Calculated properties

| Crystal | Case | Theory | Remark | Result |
|---|---|---|---|---|
| Ar–Ti pair (neutral atoms, isolated) | lowest electronic state found, spin-unrestricted | scalar-relativistic Hartree-Fock | unlike r2SCAN's | net number of unpaired spins (2.2 Å apart) 2; net number of unpaired spins (2.4 Å apart) 2; net number of unpaired spins (2.6 Å apart) 2; net number of unpaired spins (2.8 Å apart) 2; net number of unpaired spins (3 Å apart) 2 |
| an isolated pair of neutral Cr and Tc atoms | lowest electronic state found, spin-unrestricted | scalar-relativistic r²SCAN | - | net number of unpaired spins (1.2 Å apart) 1; net number of unpaired spins (1.3 Å apart) 1; net number of unpaired spins (1.4 Å apart) 1; net number of unpaired spins (1.5 Å apart) 1 |
| Y–Tc pair (neutral atoms, isolated) | lowest electronic state found, spin-unrestricted | scalar-relativistic ωB97M-V | unlike r2SCAN's | net number of unpaired spins (0.4 Å apart) 2 |
| H–Al pair (neutral atoms, isolated) | lowest electronic state found, spin-unrestricted | scalar-relativistic r²SCAN | - | net number of unpaired spins (0.25 Å apart) 2; net number of unpaired spins (0.3 Å apart) 2; net number of unpaired spins (0.35 Å apart) 2; net number of unpaired spins (0.4 Å apart) 2; net number of unpaired spins (0.45 Å apart) 2; net number of unpaired spins (0.5 Å apart) 2 |
| an isolated pair of neutral Co and Sr atoms | lowest electronic state found, spin-unrestricted | scalar-relativistic ωB97M-V | unlike r2SCAN's | net number of unpaired spins (2.2 Å apart) 3 |
| Be–Ne pair (neutral atoms, isolated) | lowest electronic state found, spin-unrestricted | scalar-relativistic r²SCAN | - | net number of unpaired spins (0.25 Å apart) 2; net number of unpaired spins (0.3 Å apart) 2; net number of unpaired spins (0.35 Å apart) 2; net number of unpaired spins (0.4 Å apart) 2; net number of unpaired spins (0.45 Å apart) 0.00; net number of unpaired spins (0.5 Å apart) 0.00 |
| an isolated pair of neutral Ni and Lu atoms | lowest electronic state found, spin-unrestricted | scalar-relativistic r²SCAN | - | net number of unpaired spins (0.7 Å apart) 3; net number of unpaired spins (0.8 Å apart) 3; net number of unpaired spins (0.9 Å apart) 1; net number of unpaired spins (1 Å apart) 1; net number of unpaired spins (1.1 Å apart) 1; net number of unpaired spins (1.2 Å apart) 1 |
| S–Pd pair (neutral atoms, isolated) | lowest electronic state found, spin-unrestricted | scalar-relativistic r²SCAN | - | net number of unpaired spins (0.7 Å apart) 0.00; net number of unpaired spins (0.8 Å apart) 0.00; net number of unpaired spins (0.9 Å apart) 2; net number of unpaired spins (1 Å apart) 2; net number of unpaired spins (1.1 Å apart) 2; net number of unpaired spins (1.2 Å apart) 2 |
| He–Ir pair (neutral atoms, isolated) | lowest electronic state found, spin-unrestricted | scalar-relativistic r²SCAN | - | net number of unpaired spins (1.4 Å apart) 1; net number of unpaired spins (1.5 Å apart) 1; net number of unpaired spins (1.8 Å apart) 3; net number of unpaired spins (2 Å apart) 3; net number of unpaired spins (2.2 Å apart) 3; net number of unpaired spins (2.4 Å apart) 3 |
| Pd–Sb pair (neutral atoms, isolated) | lowest electronic state found, spin-unrestricted | scalar-relativistic r²SCAN | - | net number of unpaired spins (0.35 Å apart) 3; net number of unpaired spins (0.4 Å apart) 3; net number of unpaired spins (0.45 Å apart) 1; net number of unpaired spins (0.6 Å apart) 1; net number of unpaired spins (0.8 Å apart) 1; net number of unpaired spins (0.9 Å apart) 1 |
| an isolated pair of neutral Fe and Ru atoms | lowest electronic state found, spin-unrestricted | scalar-relativistic CCSD(T) | unlike r2SCAN's | net number of unpaired spins (1.5 Å apart) 0.00 |
| Mg–Re pair (neutral atoms, isolated) | lowest electronic state found, spin-unrestricted | scalar-relativistic CCSD(T) | unlike r2SCAN's | net number of unpaired spins (1 Å apart) 3; net number of unpaired spins (2 Å apart) 5 |
| Nb–Tc pair (neutral atoms, isolated) | lowest electronic state found, spin-unrestricted | scalar-relativistic r²SCAN | spin-contaminated, so the true ground state's may differ | net number of unpaired spins (0.4 Å apart) 0.00; net number of unpaired spins (0.8 Å apart) 0.00; net number of unpaired spins (1.1 Å apart) 0.00; net number of unpaired spins (1.2 Å apart) 0.00; net number of unpaired spins (1.3 Å apart) 0.00; net number of unpaired spins (1.4 Å apart) 0.00 |
| system of two uncharged Si atoms in free space | lowest electronic state found, spin-unrestricted | scalar-relativistic CCSD(T) | unlike r2SCAN's | net number of unpaired spins (0.125 Å apart) 2; net number of unpaired spins (1.8 Å apart) 0.00 |
| Fe–Ta pair (neutral atoms, isolated) | lowest electronic state found, spin-unrestricted | scalar-relativistic r²SCAN | - | net number of unpaired spins (0.3 Å apart) 5; net number of unpaired spins (0.35 Å apart) 5; net number of unpaired spins (0.4 Å apart) 5; net number of unpaired spins (0.45 Å apart) 3; net number of unpaired spins (0.5 Å apart) 3; net number of unpaired spins (0.6 Å apart) 3 |
| Cu–W pair (neutral atoms, isolated) | lowest electronic state found, spin-unrestricted | scalar-relativistic ωB97M-V | unlike r2SCAN's | net number of unpaired spins (0.5 Å apart) 1 |